Relaxed structures from a DFT study of interstitial O near the interface of amorphous Al2O3 on amorphous In3GaZn2O8

They can include metastable forms and reference structures, such as a clean host or a free molecule. Learned potentials proposed many of the starting structures, and made any amorphous part.

A periodic cell (Al52Ga10In30O159Zn20, charge +1, net moment 1 μB), relaxed in r2SCAN:
271
Lattice="11 0 0 0 11 0 0 0 26.1985" pbc="T T T"
O 7.541 9.438 0.23
O 0.325 10.064 0.215
In 8.235 3.509 0.344
O 5.519 7.114 0.646
Zn 3.617 0.208 0.731
Zn 6.924 0.21 0.749
In 2.56 3.611 0.66
O 5.964 3.158 1.119
Ga 5.686 5.204 1.062
O 9.156 5.168 1.06
In 9.403 9.176 1.064
In 3.461 7.399 1.168
O 1.319 7.767 1.196
In 10.927 6.204 1.28
O 3.792 5.164 1.422
Zn 0.03 2.152 1.6
O 9.17 2.249 1.674
O 3.338 1.871 1.81
O 3.277 9.581 1.765
Zn 1.329 9.729 2.017
O 5.869 0.035 2.377
O 9.409 7.51 2.362
O 1.305 3.374 2.47
O 8.845 10.535 2.567
O 0.856 0.627 2.675
In 5.314 2.024 2.711
O 6.485 5.594 2.749
Zn 8.384 5.758 2.732
O 3.939 7.133 3.281
Ga 2.293 1.702 3.417
Zn 3.923 5.046 3.444
Zn 8.815 2.721 3.472
O 0.509 6.346 3.552
In 4.17 9.513 3.641
Ga 10.275 10.973 3.643
O 0.178 9.307 3.681
O 7.124 1.962 3.928
O 4.609 3.406 4.05
O 9.414 4.502 4.046
Ga 10.164 7.625 4.08
In 7.205 10.67 4.077
In 0.588 4.261 4.236
O 3.551 0.466 4.259
O 6.027 8.95 4.294
Zn 2.253 7.037 4.35
In 6.134 6.878 4.479
O 10.008 1.519 4.577
O 2.472 5.192 4.918
O 8.422 7.089 4.92
O 1.741 2.542 5.006
O 2.824 8.722 5.207
O 8.869 10.164 5.437
In 6.128 2.937 5.529
Zn 1.052 9.402 5.464
O 6.604 5.035 5.617
O 10.804 7.904 5.892
O 6.387 0.546 5.987
Zn 4.286 0.639 6.038
In 8.668 5.04 5.984
In 8.93 1.13 6.306
O 5 6.952 6.29
O 10.604 3.854 6.353
Zn 1.19 1.468 6.499
O 4.394 2.519 6.618
In 2.783 4.006 6.574
O 7.95 3.016 6.685
In 8.824 8.386 6.726
O 0.755 10.675 6.853
O 10.557 2.642 7.075
In 3.841 8.373 7.129
Zn 5.707 5.503 7.327
Zn 0.352 6.642 7.309
O 9.31 6.352 7.538
O 1.062 4.939 7.639
O 4.27 10.406 7.587
O 2.09 2.438 7.915
O 1.782 7.967 7.898
O 7.179 8.774 7.913
In 6.454 10.796 7.984
O 4.087 4.705 8.195
O 8.461 0.669 8.268
Ga 0.878 9.599 8.323
In 4.056 2.511 8.748
In 7.771 2.838 8.817
O 10.131 9.176 8.827
O 6.002 1.719 8.9
O 6.798 4.881 8.862
In 0.472 3.302 9.089
Zn 8.618 5.629 9.223
O 4.389 8.102 9.226
O 9.443 3.889 9.67
Zn 2.291 7.576 9.819
O 10.962 1.344 9.893
In 6.578 8.177 9.855
O 1.832 9.77 9.884
In 3.995 10.124 9.918
In 9.337 0.114 10.101
O 3.447 1.099 10.15
In 4.808 5.221 10.121
O 6.15 10.228 10.129
O 1.97 3.796 10.427
O 8.512 7.221 10.371
Ga 10.157 8.091 10.383
Zn 1.567 0.624 10.576
O 0.54 6.94 10.588
O 8.018 1.675 10.819
O 4.738 3.27 10.762
Zn 6.005 1.601 10.923
O 3.219 6.398 11.067
O 6.028 6.549 11.137
O 9.869 9.581 11.516
Ga 3.103 2.792 11.624
In 9.182 3.019 11.863
In 1.481 5.356 11.851
O 3.774 9.568 12.036
Zn 7.87 6.458 12.136
O 2.069 1.379 12.29
In 4.522 7.518 12.33
O 10.86 4.022 12.356
O 7.921 4.587 12.559
O 5.339 1.258 12.695
O 6.277 8.602 12.694
O 2.97 4.152 12.865
Zn 5.53 10.373 12.858
O 10.014 1.419 13.23
Ga 9.936 9.028 13.297
O 8.731 7.615 13.471
Ga 0.824 1.474 13.586
In 2.466 9.503 13.648
O 0.636 8.427 13.718
O 0.896 5.713 13.965
O 3.405 7.556 14.017
Al 10.952 4.266 14.089
Ga 5.909 2.101 14.202
O 5.7 3.943 14.252
Al 7.54 4.273 14.262
O 7.728 2.459 14.411
Zn 3.871 4.548 14.407
O 1.332 0.004 14.572
In 7.156 8.524 14.596
O 0.923 2.934 14.697
O 6.367 10.476 14.688
O 9.424 9.967 14.825
O 9.432 4.56 14.935
Al 0.756 7.125 14.925
In 9.139 1.109 15.184
O 7.285 5.767 15.331
O 3.061 9.421 15.723
O 10.213 7.291 15.839
O 5.259 1.61 15.917
O 4.057 5.809 15.934
Al 8.987 5.996 15.923
Al 3.639 7.669 15.866
O 5.624 7.723 15.952
O 1.914 6.904 16.207
Al 6.147 0.097 16.298
O 3.011 3.563 16.269
Al 9.776 8.994 16.314
Al 1.822 10.569 16.274
Al 5.784 5.897 16.395
Al 1.22 2.683 16.45
O 10.383 2.105 16.649
O 8.088 8.511 16.628
Al 2.372 5.224 16.71
O 7.833 0.437 16.781
O 2.042 1.194 16.884
Al 4.55 2.912 16.942
O 0.292 9.758 16.941
O 0.649 4.332 17.049
O 5.755 4.217 17.21
Al 9.786 3.596 17.423
O 5.494 9.884 17.404
O 8.896 5.176 17.488
Al 6.545 8.316 17.495
O 8.047 2.912 17.842
O 3.84 7.788 17.87
O 6.637 6.445 17.968
Al 7.279 4.491 18.109
O 2.586 10.306 18.216
Al 7.921 1.255 18.342
Al 4.079 9.443 18.349
O 4.211 2.078 18.437
O 2.542 5.333 18.465
Al 2.547 1.186 18.707
Al 0.832 9.654 18.68
O 1.43 2.606 18.866
Al 2.705 6.995 18.965
Al 1.104 4.4 19.106
O 6.471 0.641 19.161
O 10.191 3.522 19.209
O 1.326 8.037 19.178
O 6.824 8.589 19.251
O 10.143 9.114 19.268
O 9.325 0.914 19.371
O 0.026 5.784 19.462
O 0.771 0.23 19.588
Al 10.884 1.882 19.573
Al 7.213 6.857 19.697
Al 5.077 1.596 19.944
O 7.507 4.788 19.869
Al 10.662 7.471 19.928
Al 9.432 5.07 20.004
O 8.919 6.845 20.081
O 4.523 9.405 20.145
Al 6.373 10.044 20.285
Al 9.472 10.378 20.257
O 3.365 0.928 20.383
O 3.412 6.819 20.568
O 5.909 2.894 20.938
O 1.802 4.356 20.939
O 5.922 6.441 20.872
O 7.965 10.232 21.074
O 0.406 1.927 21.314
Al 6.129 4.69 21.309
Al 4.806 7.808 21.311
O 5.577 0.423 21.385
Al 0.93 0.21 21.483
Al 3.787 10.538 21.462
O 0.158 7.451 21.643
O 2.079 9.86 21.561
O 9.847 4.637 21.677
Al 2.929 5.53 21.664
O 10.396 10.4 21.742
O 6.138 8.828 21.986
Al 1.35 3.119 22.118
O 4.35 4.598 22.202
Al 6.479 1.753 22.262
Al 1.704 8.176 22.403
Al 0.117 5.772 22.567
O 3.604 8.271 22.614
Al 7.552 9.561 22.648
O 8.151 2.268 22.698
O 7.181 4.854 22.823
O 1.885 6.325 22.847
O 2.757 2.402 22.985
Al 8.803 4.054 22.99
O 3.986 10.914 23.273
O 1 0.435 23.429
O 0.672 4.062 23.407
Al 10.418 9.959 23.421
Al 4.119 3.41 23.5
O 8.958 8.863 23.474
O 7.05 0.047 23.603
O 5.573 2.404 23.668
O 9.839 5.901 23.813
Al 2.652 0.848 23.866
O 0.739 8.823 23.885
O 4.974 6.405 24.096
Al 8.44 1.357 24.227
Al 6.523 5.735 24.236
Al 4.099 7.862 24.238
Al 5.401 10.746 24.329
Al 9.21 7.364 24.445
O 9.803 0.268 24.559
O 9.332 3.369 24.618
O 5.34 9.057 24.84
O 7.521 7.079 24.874
Al 0.049 3.804 25.012
Al 0.525 0.559 25.308
O 3.966 3.354 25.282
O 2.786 7.996 25.389
O 2.342 0.516 25.528
O 7.433 1.75 25.641
Al 5.651 2.559 25.567
O 6.544 4.569 25.561
Al 1.026 8.439 25.644
O 5.17 0.724 25.794
O 10.254 7.745 25.83
O 0.469 2.26 25.856
Al 6.497 8.164 25.853
O 0.918 4.843 26.167

A periodic cell (Al52Ga10In30O159Zn20, charge +1, net moment 1 μB), relaxed in r2SCAN:
271
Lattice="11 0 0 0 11 0 0 0 26.1985" pbc="T T T"
O 7.595 9.474 0.197
O 0.344 10.082 0.202
In 8.262 3.526 0.4
O 5.587 7.168 0.629
Zn 6.958 0.226 0.721
Zn 3.628 0.275 0.722
In 2.612 3.684 0.676
Ga 5.762 5.277 1.018
O 6.027 3.19 1.111
In 3.511 7.465 1.135
In 9.439 9.195 1.06
O 9.17 5.168 1.189
O 1.352 7.79 1.168
In 10.941 6.24 1.29
O 3.879 5.224 1.393
Zn 0.082 2.28 1.6
O 9.219 2.267 1.72
O 3.303 9.648 1.726
O 3.394 1.93 1.811
Zn 1.373 9.769 1.992
O 5.917 0.02 2.359
O 9.435 7.55 2.381
O 1.363 3.466 2.476
O 0.903 0.713 2.62
O 8.893 10.552 2.567
In 5.407 2.008 2.68
O 6.478 5.592 2.776
Zn 8.42 5.765 2.875
O 4.032 7.298 3.202
Ga 2.343 1.759 3.416
Zn 4.202 5.024 3.358
Zn 8.909 2.704 3.543
O 0.58 6.45 3.545
Ga 10.358 0.057 3.559
In 4.205 9.512 3.613
O 0.239 9.386 3.658
O 7.204 1.925 3.951
O 4.668 3.307 4.052
Ga 10.21 7.701 4.08
In 7.246 10.658 4.065
O 9.525 4.451 4.171
O 3.511 0.439 4.254
In 0.72 4.426 4.265
Zn 2.383 7.048 4.279
O 6.057 8.976 4.332
In 6.195 6.91 4.524
O 10.049 1.46 4.667
O 2.82 5.221 4.699
O 8.45 7.025 4.901
O 1.728 2.58 5.001
O 2.846 8.712 5.225
Zn 1.098 9.47 5.442
O 8.777 10.111 5.506
In 6.122 2.864 5.552
O 6.637 4.989 5.624
O 10.756 8.041 5.879
O 6.341 0.548 6
Zn 4.246 0.587 6.029
In 8.708 4.949 6.048
In 8.844 1.051 6.329
O 5.058 6.951 6.311
In 2.839 4.033 6.418
O 0.882 4.996 6.353
Zn 1.145 1.536 6.515
O 4.329 2.474 6.62
O 7.898 2.947 6.731
In 8.798 8.351 6.752
O 0.881 10.693 6.898
Zn 0.363 6.633 7.125
In 3.818 8.317 7.126
O 10.406 2.302 7.328
O 10.349 3.711 7.262
Zn 5.717 5.459 7.314
O 9.36 6.303 7.56
O 4.24 10.356 7.588
O 1.961 2.666 7.904
O 1.736 7.864 7.893
O 7.142 8.727 7.927
In 6.396 10.756 7.988
O 4.038 4.725 8.151
O 8.372 0.604 8.329
Ga 0.847 9.529 8.302
In 3.943 2.515 8.725
O 10.101 9.126 8.813
O 5.902 1.691 8.915
In 7.696 2.779 8.863
O 6.778 4.841 8.873
Zn 8.617 5.561 9.239
O 4.349 8.051 9.224
In 0.355 3.095 9.281
O 9.36 3.803 9.797
Zn 2.239 7.54 9.833
In 6.536 8.127 9.847
O 1.799 9.66 9.882
In 3.96 10.091 9.889
O 3.327 1.053 10.075
O 10.902 1.209 10.093
In 4.752 5.215 10.091
O 6.106 10.179 10.14
In 9.217 0.049 10.158
O 1.881 3.806 10.449
O 8.472 7.167 10.369
Ga 10.114 8.04 10.364
O 0.485 6.881 10.596
Zn 1.536 0.458 10.678
O 4.634 3.255 10.735
Zn 5.908 1.581 10.919
O 7.927 1.627 10.882
O 3.168 6.367 11.078
O 5.982 6.512 11.14
O 9.816 9.514 11.521
Ga 3.027 2.801 11.635
In 1.41 5.352 11.888
In 9.095 2.962 11.955
O 3.736 9.551 12.024
Zn 7.83 6.435 12.146
O 2.056 1.363 12.31
In 4.483 7.494 12.324
O 10.807 3.969 12.401
O 7.88 4.579 12.607
O 5.279 1.235 12.7
O 6.24 8.574 12.706
Zn 5.503 10.349 12.845
O 2.919 4.149 12.883
O 9.994 1.374 13.265
Ga 9.907 8.986 13.307
O 8.696 7.579 13.493
Ga 0.805 1.458 13.608
O 0.614 8.4 13.718
In 2.447 9.479 13.654
O 0.844 5.691 13.988
O 3.38 7.536 14.019
Al 10.918 4.233 14.129
Ga 5.885 2.063 14.203
O 5.667 3.904 14.281
Al 7.497 4.251 14.3
O 7.711 2.43 14.389
Zn 3.843 4.514 14.421
In 7.131 8.518 14.602
O 1.318 10.979 14.575
O 0.909 2.909 14.724
O 6.353 10.477 14.683
O 9.404 9.94 14.829
Al 0.734 7.111 14.939
O 9.405 4.518 15
In 9.128 1.089 15.207
O 7.26 5.742 15.36
O 3.058 9.411 15.721
O 5.25 1.598 15.931
O 4.04 5.799 15.936
Al 8.96 5.992 15.945
O 10.196 7.277 15.853
Al 3.626 7.659 15.868
O 5.609 7.713 15.957
O 1.901 6.9 16.211
Al 6.139 0.086 16.303
O 3.001 3.554 16.279
Al 9.763 8.98 16.322
Al 1.819 10.555 16.275
Al 5.759 5.889 16.416
Al 1.213 2.671 16.483
O 8.074 8.491 16.633
O 10.375 2.091 16.674
Al 2.358 5.218 16.711
O 7.825 0.425 16.788
O 2.044 1.178 16.882
O 0.285 9.746 16.939
Al 4.54 2.902 16.953
O 0.636 4.338 17.037
O 5.735 4.212 17.233
Al 9.775 3.607 17.407
O 5.489 9.874 17.405
O 8.885 5.189 17.52
Al 6.533 8.307 17.501
O 8.037 2.915 17.826
O 3.836 7.782 17.87
O 6.618 6.443 17.98
Al 7.267 4.49 18.121
O 2.584 10.295 18.216
Al 7.915 1.26 18.342
O 4.201 2.069 18.449
Al 4.076 9.435 18.352
O 2.535 5.332 18.463
Al 2.539 1.175 18.711
Al 0.83 9.653 18.677
O 1.425 2.612 18.831
Al 2.7 6.993 18.965
Al 1.097 4.405 19.105
O 6.465 0.646 19.159
O 10.189 3.529 19.198
O 1.323 8.037 19.177
O 6.826 8.592 19.253
O 10.142 9.122 19.268
O 9.324 0.922 19.364
O 0.028 5.791 19.457
O 0.779 0.243 19.566
Al 10.88 1.891 19.554
Al 7.213 6.862 19.703
O 7.506 4.786 19.877
Al 10.659 7.477 19.926
Al 5.072 1.597 19.958
Al 9.431 5.076 19.99
O 8.919 6.851 20.076
O 4.526 9.407 20.142
Al 6.375 10.05 20.285
Al 9.473 10.39 20.254
O 3.349 0.929 20.397
O 3.42 6.824 20.562
O 5.915 2.89 20.948
O 1.812 4.362 20.931
O 5.926 6.444 20.876
O 7.968 10.255 21.068
O 0.424 1.941 21.293
Al 6.137 4.689 21.312
Al 4.818 7.815 21.303
O 5.572 0.424 21.383
Al 0.947 0.225 21.461
O 2.077 9.86 21.548
Al 3.788 10.532 21.468
O 0.159 7.461 21.64
O 9.859 4.654 21.663
Al 2.939 5.537 21.659
O 10.407 10.426 21.729
O 6.155 8.838 21.978
Al 1.358 3.13 22.113
O 4.361 4.61 22.204
Al 6.506 1.742 22.274
Al 1.708 8.187 22.396
Al 0.125 5.784 22.551
O 3.618 8.296 22.597
Al 7.561 9.593 22.648
O 8.174 2.308 22.693
O 7.193 4.877 22.818
O 1.893 6.338 22.836
O 2.766 2.427 22.992
Al 8.82 4.096 22.992
O 3.987 10.93 23.275
O 1.008 0.445 23.417
O 0.673 4.077 23.396
Al 10.444 10.005 23.415
Al 4.137 3.425 23.503
O 8.979 8.907 23.468
O 7.053 0.098 23.576
O 5.592 2.419 23.67
O 9.84 5.912 23.799
Al 2.653 0.868 23.858
O 0.744 8.836 23.875
O 4.997 6.44 24.088
Al 8.498 1.445 24.237
Al 6.548 5.773 24.221
Al 4.132 7.905 24.219
Al 5.414 10.792 24.319
Al 9.241 7.399 24.42
O 9.823 0.31 24.557
O 9.34 3.389 24.627
O 7.551 7.118 24.84
O 5.376 9.098 24.817
Al 0.068 3.828 25.009
Al 0.535 0.591 25.321
O 4.003 3.394 25.286
O 2.817 8.039 25.364
O 2.349 0.561 25.523
O 7.468 1.782 25.647
Al 5.685 2.588 25.565
O 6.599 4.618 25.558
Al 1.049 8.457 25.632
O 5.196 0.76 25.793
O 0.472 2.292 25.85
O 10.273 7.752 25.824
Al 6.544 8.211 25.821
O 0.927 4.873 26.165

A periodic cell (Al52Ga10In30O159Zn20), relaxed in r2SCAN:
271
Lattice="11 0 0 0 11 0 0 0 26.1985" pbc="T T T"
O 7.571 9.475 0.245
O 0.353 10.072 0.215
In 8.259 3.511 0.423
In 2.579 3.757 0.629
O 5.581 7.171 0.634
Zn 6.946 0.226 0.803
Zn 3.605 0.347 0.776
Ga 5.769 5.284 1.042
O 6.007 3.192 1.136
O 9.231 5.164 1.097
In 3.502 7.462 1.111
In 9.416 9.119 1.108
O 1.343 7.733 1.17
O 3.888 5.222 1.4
In 0.092 6.05 1.389
Zn 0.066 2.411 1.613
O 3.29 9.678 1.742
O 9.201 2.276 1.78
O 3.301 2.041 1.903
Zn 1.358 9.734 1.968
O 1.06 3.986 2.227
O 5.867 0.097 2.424
O 9.463 7.491 2.429
O 0.869 0.807 2.579
O 8.871 10.533 2.591
In 5.382 2.1 2.763
O 6.551 5.615 2.77
Zn 8.487 5.728 2.802
O 4.01 7.26 3.16
Zn 4.196 5.122 3.392
Ga 10.343 0.105 3.529
Ga 2.357 1.574 3.48
Zn 8.921 2.733 3.618
O 0.593 6.51 3.644
O 0.248 9.44 3.624
In 4.295 9.47 3.583
O 7.208 1.959 3.963
Ga 10.2 7.727 4.136
O 4.747 3.453 4.151
O 9.538 4.506 4.163
O 6.166 8.934 4.219
In 7.258 10.72 4.17
O 3.511 0.365 4.281
In 0.715 4.44 4.253
Zn 2.38 7.091 4.27
In 6.363 6.892 4.571
O 10.083 1.479 4.687
O 2.741 5.252 4.743
O 1.725 2.6 4.892
O 8.514 7.086 5.013
O 2.977 8.681 5.204
Zn 1.214 9.458 5.34
In 6.25 2.824 5.641
O 8.792 10.171 5.602
O 6.773 4.963 5.691
O 10.814 8.133 5.898
O 6.238 0.507 5.97
Zn 4.194 0.548 6.082
In 8.837 4.968 6.135
In 2.995 3.986 6.313
O 5.137 6.962 6.292
O 0.747 4.982 6.429
In 9.154 1.033 6.537
Zn 1.129 1.542 6.508
O 4.414 2.444 6.611
O 8.102 2.911 6.778
In 8.824 8.429 6.845
O 1.436 10.624 6.789
O 10.693 4.079 6.962
Zn 0.351 6.744 7.201
In 3.87 8.3 7.15
Zn 5.785 5.487 7.325
O 9.398 6.442 7.63
O 4.25 10.338 7.644
O 10.705 1.409 7.805
O 2.051 2.773 7.753
O 1.792 7.874 7.902
O 7.126 8.739 8.013
In 6.354 10.761 7.995
O 4.089 4.761 8.109
Ga 0.939 9.613 8.211
O 8.243 0.551 8.387
In 3.932 2.564 8.717
O 10.175 9.205 8.749
O 5.868 1.726 8.902
In 7.684 2.788 8.885
O 6.801 4.856 8.89
In 0.299 3.036 9.022
Zn 8.629 5.611 9.252
O 4.333 8.077 9.274
O 9.382 3.849 9.681
Zn 2.27 7.558 9.833
O 1.743 9.749 9.874
In 3.892 10.155 9.905
O 3.2 1.125 10.045
In 6.536 8.214 9.97
In 9.293 0.122 10.095
In 4.792 5.224 10.076
O 6.013 10.255 10.204
Ga 10.149 8.098 10.314
O 1.786 3.738 10.362
O 8.499 7.222 10.383
O 10.764 1.475 10.544
O 0.508 6.927 10.567
Zn 1.411 0.526 10.693
O 4.609 3.269 10.718
Zn 5.921 1.615 10.919
O 7.91 1.676 10.862
O 3.177 6.338 11.066
O 6.005 6.504 11.164
O 9.841 9.553 11.487
Ga 2.962 2.763 11.551
In 9.26 2.912 11.825
In 1.401 5.313 11.812
O 3.706 9.548 12.017
Zn 7.891 6.367 12.122
In 4.47 7.495 12.306
O 2.085 1.311 12.356
O 10.813 4.045 12.42
O 7.957 4.518 12.582
O 6.237 8.601 12.644
O 5.275 1.249 12.694
O 2.88 4.103 12.827
Zn 5.501 10.369 12.79
O 9.996 1.421 13.334
Ga 9.906 8.991 13.269
O 8.691 7.585 13.458
Ga 0.814 1.457 13.627
In 2.437 9.499 13.65
O 0.607 8.402 13.711
O 0.905 5.682 14.008
O 3.382 7.556 14.009
Al 10.943 4.246 14.143
Ga 5.864 2.08 14.197
O 5.66 3.926 14.231
Al 7.519 4.223 14.265
Zn 3.822 4.511 14.347
O 7.671 2.426 14.482
In 7.126 8.518 14.557
O 1.288 10.966 14.597
O 0.92 2.911 14.741
O 6.331 10.458 14.666
O 9.387 9.929 14.804
Al 0.743 7.111 14.929
O 9.435 4.503 15.036
In 9.118 1.09 15.221
O 7.27 5.718 15.338
O 3.052 9.41 15.725
O 10.195 7.266 15.839
Al 3.624 7.658 15.849
O 5.222 1.586 15.922
O 4.031 5.786 15.892
Al 8.959 5.982 15.947
O 5.607 7.699 15.927
O 1.903 6.911 16.217
Al 6.125 0.077 16.279
O 2.99 3.545 16.287
Al 9.752 8.97 16.29
Al 1.805 10.544 16.28
Al 5.755 5.868 16.372
Al 1.215 2.664 16.497
O 8.068 8.472 16.612
O 10.379 2.075 16.698
Al 2.361 5.217 16.686
O 7.808 0.405 16.792
O 2.045 1.165 16.888
Al 4.523 2.887 16.949
O 0.266 9.736 16.941
O 0.631 4.335 17.05
O 5.721 4.199 17.21
Al 9.764 3.6 17.387
O 5.481 9.867 17.392
O 8.873 5.184 17.531
Al 6.522 8.295 17.477
O 8.023 2.904 17.822
O 3.84 7.774 17.862
O 6.599 6.43 17.956
Al 7.247 4.478 18.105
O 2.573 10.281 18.225
Al 7.899 1.248 18.341
Al 4.071 9.428 18.343
O 2.534 5.33 18.443
O 4.195 2.059 18.455
Al 2.531 1.163 18.713
Al 0.812 9.643 18.678
O 1.417 2.6 18.823
Al 2.692 6.988 18.947
Al 1.089 4.401 19.073
O 6.454 0.635 19.171
O 10.176 3.52 19.186
O 1.31 8.026 19.169
O 6.805 8.58 19.238
O 10.133 9.12 19.287
O 9.307 0.914 19.37
Al 10.867 1.882 19.54
O 0.021 5.782 19.456
O 0.763 0.231 19.568
Al 7.191 6.848 19.681
O 7.475 4.775 19.864
Al 10.643 7.468 19.917
Al 5.06 1.586 19.967
Al 9.412 5.068 19.956
O 8.9 6.841 20.04
O 4.512 9.401 20.141
Al 6.362 10.034 20.283
Al 9.461 10.387 20.269
O 3.332 0.923 20.407
O 3.408 6.82 20.549
O 1.823 4.344 20.899
O 5.911 6.436 20.867
O 5.898 2.875 20.966
O 7.951 10.244 21.074
O 0.417 1.93 21.284
Al 6.121 4.681 21.31
Al 4.803 7.809 21.294
O 5.55 0.407 21.391
Al 0.933 0.216 21.465
Al 3.776 10.525 21.482
O 9.81 4.667 21.639
Al 2.925 5.53 21.641
O 0.13 7.46 21.633
O 2.062 9.853 21.557
O 10.39 10.432 21.75
O 6.143 8.824 21.976
Al 1.362 3.121 22.082
O 4.347 4.61 22.205
Al 6.491 1.716 22.293
Al 1.683 8.177 22.397
Al 0.092 5.779 22.529
O 3.604 8.286 22.594
O 8.156 2.299 22.69
Al 7.539 9.593 22.658
O 7.165 4.872 22.825
O 1.868 6.326 22.81
O 2.753 2.433 23.002
Al 8.794 4.092 22.974
O 0.621 4.061 23.329
O 3.965 10.931 23.301
O 1 0.436 23.443
Al 10.431 10.011 23.44
Al 4.132 3.425 23.507
O 8.959 8.913 23.482
O 7.021 0.099 23.579
O 5.579 2.409 23.686
O 9.819 5.907 23.791
Al 2.636 0.88 23.883
O 0.722 8.818 23.876
O 4.98 6.437 24.108
Al 6.534 5.77 24.236
Al 4.12 7.908 24.219
Al 8.511 1.486 24.258
Al 9.232 7.396 24.432
Al 5.396 10.803 24.35
O 9.814 0.324 24.58
O 9.316 3.375 24.608
O 7.535 7.122 24.844
O 5.365 9.101 24.825
Al 0.048 3.859 24.957
O 4.001 3.398 25.291
Al 0.518 0.613 25.361
O 2.799 8.052 25.36
O 2.337 0.636 25.562
Al 5.678 2.59 25.587
O 6.597 4.614 25.576
Al 1.007 8.416 25.638
O 7.458 1.779 25.668
O 5.177 0.768 25.83
O 10.246 7.766 25.829
Al 6.536 8.218 25.83
O 0.431 2.337 25.856
O 1.002 4.965 25.953
